{"compound": "CsCl-type ruthenium monoaluminide", "system": "(110) facet, 10.6 Å thick film", "method": "DFT (LDA)", "density of states N(E) averaged over approximately EF ± 0.2 eV [states/eV per atom]": 0.985}
{"compound": "Al₂GaInSb₄", "space_group": "P222", "method": "DFT-PBEsol", "density of states N(E) averaged over approximately EF ± 0.4 eV [states/eV per atom]": 0.377}
{"compound": "HfS₈Sn₂Zr", "space_group": "C222", "method": "DFT-PBEsol", "remark": "doubtful", "orientationally averaged effective hole mass (harmonic average) [m0]": 1.387}
{"compound": "lutetium orthoniobate", "space_group": "I4₁/amd", "system": "(110) facet, 5.0 Å thick film", "method": "PET-OMAD-S (machine-learned potential)", "γ_surf [J/m2]": 0.5}
{"compound": "NbWSe2Te2", "space_group": "P3m1", "system": "neutral Se vacancy (next to 3 Nb), 24-atom cell", "method": "DFT-PBE", "density of states N(E) averaged over approximately EF ± 0.4 eV [states/eV per atom]": 0.278}
{"compound": "As₄GeMg₂Si", "space_group": "I4̄", "method": "DFT-PBEsol", "K0 [GPa]": 60}
{"compound": "melonite (nickel ditelluride)", "system": "neutral Ni-on-Te antisite, simulation box of 27 atoms", "method": "LAK", "density of states N(E) averaged over approximately EF ± 0.4 eV [states/eV per atom]": 0.461}
{"compound": "AsIn₄P₂Sb", "space_group": "R3m", "system": "Ge-for-In substitution (next to 3 P and 1 Sb), 1/16 substitution", "method": "DFT-PBE", "remark": "doubtful", "total spin magnetic moment of the cell [μ_B]": 0.260, "largest on-site spin moment [μ_B]": 0.033}